Calculated properties

1. CdSiAs2 (C222): r2SCAN meta-GGA magnetic moment 0.00 Bohr magnetons per atom